{"compound": "W2MnRh9", "space_group": "P4/mmm, tetragonal", "method": "DFT-r2SCAN", "formation energy per atom [eV/atom]": -0.3}
{"compound": "Ba2BiSb", "space_group": "Amm2", "method": "r2SCAN+rVV10", "formation energy per atom [eV/atom]": -1.1}
{"compound": "Rb2NbCl6", "space_group": "I4/mmm", "method": "r2SCAN+rVV10", "formation energy per atom [eV/atom]": -2.0, "observed": "Rb2NbCl6 (Fm-3m): formation enthalpy -1619 kJ/mol"}
{"compound": "Pd2Pt9Ag", "space_group": "P4/mmm, tetragonal", "method": "DFT-r2SCAN", "formation energy per atom [eV/atom]": 0.0}
{"compound": "AuAsO3", "space_group": "C2/m, monoclinic", "method": "DFT-r2SCAN", "formation energy per atom [eV/atom]": -0.8}
{"compound": "Hf2Ta3Ru", "space_group": "P63/mmc", "method": "DFT-r2SCAN", "formation energy per atom [eV/atom]": -0.3}
{"compound": "Ca5Ga4", "space_group": "C2/m", "method": "DFT-r2SCAN", "formation energy per atom [eV/atom]": -0.5}
{"compound": "C20H15N3O", "space_group": "P-1, triclinic", "method": "r2SCAN+rVV10", "formation energy per atom [eV/atom]": 0.0}
{"compound": "La6CoPd3", "space_group": "P21/c", "method": "DFT-r2SCAN", "formation energy per atom [eV/atom]": -0.5}
{"compound": "Ti2Mn2Ir2GeSi", "space_group": "P-4m2, tetragonal", "method": "DFT-r2SCAN", "formation energy per atom [eV/atom]": -0.6}
{"compound": "Ga7Al3", "space_group": "C2/m, monoclinic", "method": "DFT-r2SCAN", "formation energy per atom [eV/atom]": 0.1}
{"compound": "HfZr4Zn", "space_group": "P4/mmm, tetragonal", "method": "DFT-r2SCAN", "formation energy per atom [eV/atom]": -0.1}
{"compound": "La2ScSn", "space_group": "P4/mmm, tetragonal", "method": "DFT-r2SCAN", "formation energy per atom [eV/atom]": -0.5}
{"compound": "CaYRhPt", "space_group": "P4mm, tetragonal", "method": "DFT-r2SCAN", "formation energy per atom [eV/atom]": -0.9}
{"compound": "Ba2AuTe2F2", "space_group": "P-4m2", "method": "r2SCAN+rVV10", "formation energy per atom [eV/atom]": -2.4}
{"compound": "RbRaVS4", "space_group": "P21/m", "method": "r2SCAN+rVV10", "formation energy per atom [eV/atom]": -1.6}
{"compound": "CaAgZn10", "space_group": "Pmmm, orthorhombic", "method": "DFT-r2SCAN", "formation energy per atom [eV/atom]": -0.1}
{"compound": "Rb3AsBr6", "space_group": "P21/c", "method": "r2SCAN+rVV10", "formation energy per atom [eV/atom]": -1.4}
{"compound": "K2UOs3O12", "space_group": "C2, monoclinic", "method": "DFT-r2SCAN", "formation energy per atom [eV/atom]": -1.8}
{"compound": "MnRhGe", "space_group": "P-62m, hexagonal", "method": "DFT-r2SCAN", "formation energy per atom [eV/atom]": -0.5}
{"compound": "NaLiNi2F6", "space_group": "R3, rhombohedral", "method": "r2SCAN+U", "formation energy per atom [eV/atom]": -2.6}
{"compound": "C6H16N6NiS2", "space_group": "P-1, triclinic", "method": "r2SCAN+rVV10", "formation energy per atom [eV/atom]": -0.1}
{"compound": "Ni5Rh5Ir2", "space_group": "C2/m, monoclinic", "method": "DFT-r2SCAN", "formation energy per atom [eV/atom]": 0.0}
{"compound": "Ti2IrPtCu2Al2", "space_group": "P-4m2", "method": "DFT-r2SCAN", "formation energy per atom [eV/atom]": -0.8}
{"compound": "Yb2Pd3Ge5", "space_group": "Ibam, orthorhombic", "method": "DFT-r2SCAN", "formation energy per atom [eV/atom]": -0.7}
{"compound": "La2ScNi9", "space_group": "R-3m", "method": "DFT-r2SCAN", "formation energy per atom [eV/atom]": -0.3}
{"compound": "CrCoPt6", "space_group": "P4/mmm", "method": "DFT-r2SCAN", "formation energy per atom [eV/atom]": -0.2}
{"compound": "LaMgPd4Sb2", "space_group": "R-3m", "method": "DFT-r2SCAN", "formation energy per atom [eV/atom]": -0.8}
{"compound": "LiCeBi2", "space_group": "P4/nmm, tetragonal", "method": "r2SCAN+rVV10", "formation energy per atom [eV/atom]": -0.8}
{"compound": "SrNiPdZn", "space_group": "R3m, rhombohedral", "method": "DFT-r2SCAN", "formation energy per atom [eV/atom]": -0.4}
{"compound": "C12H16AgClN4O6", "space_group": "P-421c, tetragonal", "method": "r2SCAN+rVV10", "formation energy per atom [eV/atom]": -0.1}
{"compound": "YbZn3O4", "space_group": "Cmmm, orthorhombic", "method": "DFT-r2SCAN", "formation energy per atom [eV/atom]": -1.9}